Compound; Space group; Functional; Formation energy from the elements [eV atom⁻¹]
orthorhombic BaO2Sn; Cmc2_1, No. 36; DFT-LDA; -2.21